Computed values

We ran r2SCAN+D3(BJ) on VNbHf<sub>2</sub>N<sub>4</sub>(010) in Cm, monoclinic (7.8 Å thick) and found that its work function φ is 3.54 eV.
When the (10-10) surface of VAl5 in P6322 (8.4 Å film) is calculated with PBEsol, the work function φ is 4.02 eV.
When a (110) film of RhPt2Al3 (about 8 Å thick) is calculated with r²SCAN, the work function φ is 4.95 eV.
We ran HISS on Ga<sub>3</sub>FeNb<sub>2</sub>(10-10) in P6<sub>3</sub>/mmc, hexagonal (8.7 Å thick) (remark: doubtful) and found that its work function φ is 4.24 eV.
When AgPt<sub>2</sub>Sc<sub>4</sub>(10-11) in R-3m, rhombohedral (7.9 Å thick) is calculated with r²SCAN, the work function φ is 3.14 eV.
When In<sub>2</sub>Sc<sub>3</sub>Mg(10-10) in P-3m1, trigonal (12.9 Å thick) is calculated with PBEsol, the work function φ is 3.61 eV.
We ran r2SCAN+rVV10 on MoW<sub>2</sub>N<sub>3</sub>(11-20) in P-6m2, hexagonal (5.7 Å thick) and found that its work function φ is 4.58 eV.
When Ni<sub>4</sub>YP<sub>2</sub>(001) in P4<sub>2</sub>/mnm, tetragonal (5.3 Å thick) is calculated with PBEsol, the work function φ is 4.13 eV.
When Sc<sub>3</sub>SeS<sub>2</sub>(001) in Immm, orthorhombic (5.6 Å thick) is calculated with r²SCAN, the work function φ is 2.73 eV.
We ran HISS on Al<sub>4</sub>Ni<sub>4</sub>CoTi(010) in Cm, monoclinic (4.1 Å thick) and found that its work function φ is 4.79 eV.
We ran r²SCAN on GaZnMg(001) in C2/m, monoclinic (14.8 Å thick) and found that its work function φ is 3.77 eV.
We ran r²SCAN on a (0001) slab of Rh (elemental rhodium) (about 13 Å thick, with palladium in place of the outermost rhodium) and found that its work function φ is 5.07 eV.
When PdPt<sub>2</sub>LaSi<sub>2</sub>(11-20) in P-3m1, trigonal (10.5 Å thick) is calculated with r²SCAN, the work function φ is 4.21 eV.
When the (100) surface of HfNi2Cu in I4/mmm (7.5 Å film) is calculated with AM05, the work function φ is 3.77 eV.
When PtIrGe<sub>4</sub>(110) in I4<sub>1</sub>/amd, tetragonal (8.4 Å thick) is calculated with r2SCAN-L, the work function φ is 4.75 eV.
When the (110) surface of Fe2CoGe in F-43m (8.0 Å film) is calculated with HSE06, the work function φ is 4.63 eV.